* Sb2Se2Te in R-3m, +2% biaxial strain in the (0001) plane, other dimensions held: HSE06 computed smallest valence-to-conduction band gap at the same k-point 0.480 eV